DFT (PBE) run on RuCoNiSi6 (space group I4mm) finished: DOS near EF (about ±0.2 eV) = 0.376 states/eV per atom
DFT (LDA) run on Cr₄C₃N (space group Pm3̄m) (remark: not the ground state) finished: DOS near EF (about ±0.2 eV) = 1.018 states/eV per atom, spin polarization near the Fermi level = 41.19 %, maximum site-projected spin moment = 1.069 μ_B
DFT (r2SCAN) run on ThPd₂Si₂ (space group I4/mmm), ε_biax = +2.4% in the (001) plane, all other strains zero finished: DOS near EF (about ±0.2 eV) = 0.424 states/eV per atom, E_strained − E_unstrained = 19.15 meV per atom, mean in-plane normal stress in the tension-positive convention = 6.796 GPa
rev-vdW-DF2 run on NiAuSn₆Bi₂ (space group C2), -1.5% (010) biaxial strain finished: DOS near EF (about ±0.2 eV) = 0.441 states/eV per atom
DFT (PBE) run on WTiO₄ (space group I4̄m2), -1.5% (001) biaxial strain finished: DOS near EF (about ±0.2 eV) = 0.299 states/eV per atom, E_strained − E_unstrained = 10.96 meV per atom, mean in-plane normal stress in the tension-positive convention = -11.01 GPa
RPBE run on PdTa₂S₅Se, nanosheet finished: DOS near EF (about ±0.2 eV) = 0.147 states/eV per atom
WC run on CoPt2NiSi2 (space group R3m) finished: DOS near EF (about ±0.2 eV) = 0.328 states/eV per atom
DFT (PBE) run on HfVRuN₃ (space group P3m1), 4.5 GPa (remark: doubtful: the cell's symmetry or starting geometry may have kept it from a lower structure) finished: DOS near EF (about ±0.2 eV) = 0.514 states/eV per atom
vdW-DF-cx run on ScNbVMo (space group Pm), +2.25% uniaxial strain along [100] finished: DOS near EF (about ±0.2 eV) = 1.298 states/eV per atom, Fermi velocity averaged over the Fermi surface = 2.816 10⁵ m/s
DFT (PBEsol) run on BaAg₂O₂ (space group P3̄m1) (remark: doubtful) finished: DOS near EF (about ±0.2 eV) = 0.059 states/eV per atom
DFT (r2SCAN) run on ZrHf₂TiSi₄ (space group Pmm2), in the unit cell of ZrNb₂TiSi₄ (remark: doubtful: the k-mesh, or the interpolation on it, may be too coarse) finished: DOS near EF (about ±0.2 eV) = 0.389 states/eV per atom
DFT (PBEsol) run on YNi₂B₂C (space group I4/mmm), -1% uniaxial deformation along [001] finished: DOS near EF (about ±0.2 eV) = 0.446 states/eV per atom, E_strained − E_unstrained = 0.575 meV per atom
revPBE run on HfV₃C₄ (space group C2/m), in the unit cell of HfTi₃C₄ finished: DOS near EF (about ±0.2 eV) = 0.575 states/eV per atom
r2SCAN+rVV10 run on CaLa₂BiO₆ (space group R3̄) finished: DOS near EF (about ±0.2 eV) = 0.480 states/eV per atom
DFT (LDA) run on Pd6GeSi2 (space group P-62m) finished: DOS near EF (about ±0.2 eV) = 0.220 states/eV per atom
DFT (LDA) run on Ge₂InGaTe₅ (space group R3m) finished: DOS near EF (about ±0.2 eV) = 0.269 states/eV per atom
AM05 run on Pd₂Ni₂GeSi₃ (space group Pm), ε_biax = +3% in the (001) plane, all other strains zero finished: DOS near EF (about ±0.2 eV) = 0.310 states/eV per atom, E_strained − E_unstrained = 26.08 meV per atom, mean in-plane normal stress in the tension-positive convention = 9.611 GPa
DFT (PBE) run on TiGeSi (space group C2/c), +1.6% (001) biaxial strain finished: DOS near EF (about ±0.2 eV) = 0.356 states/eV per atom
WC run on Nb₂AsP (space group Imm2) (remark: doubtful) finished: DOS near EF (about ±0.2 eV) = 0.172 states/eV per atom, Fermi velocity averaged over the Fermi surface = 3.123 10⁵ m/s
DFT (PBE) run on ω-Ti (remark: doubtful: the average over energy may be far from the value at the Fermi level itself, and can even change the other way) finished: DOS near EF (about ±0.2 eV) = 0.980 states/eV per atom
revTPSS run on PbZn₂PSb (space group P4mm), 1 GPa finished: DOS near EF (about ±0.2 eV) = 0.384 states/eV per atom
DFT (PBEsol) run on NdIr₃B₂ (space group P6/mmm) finished: DOS near EF (about ±0.2 eV) = 1.336 states/eV per atom, spin polarization near the Fermi level = 87.72 %, maximum site-projected spin moment = 3.099 μ_B
DFT (PBE) run on LaCuMo₂O₆ (space group P4/mmm) finished: DOS near EF (about ±0.2 eV) = 0.426 states/eV per atom
DFT (PBEsol) run on IrPd₃GeSi₃ (space group R3), 4.5 GPa finished: DOS near EF (about ±0.2 eV) = 0.340 states/eV per atom